Computed values

formula  space group  functional  remark  mean magnitude of the group velocity on the Fermi surface [10⁵ m/s]
MnPdPtNi  Pmmm  DFT-LDA  doubtful  2.721